Simulation summary

Sn2GeSiO8 (P-1, #2); AM05 (remark: doubtful: it includes the strain energy of another functional's geometry); E_mix (ref. Ge3SiO8 and Sn3SiO8, both C2/m) 10.52 meV atom⁻¹